Q: What does HSE06 give for an O vacancy with 2 N in place of 2 O beside it near the interface of monoclinic HfO2(001) on amorphous SiO2 (0.7 Å inside the m-HfO2 layer, measured from interface 1) (remark: one site in one model; involves a charge at which two N have bonded as N2 or its anion; the defect moves or rebonds away from this site; a nearby site is lower; a lower state of another sort isn't counted; this method missed its lab check)?
A: The Fermi level above the monoclinic HfO2 VBM at which charge states +5 and +2 have equal formation energy is 1.56 eV.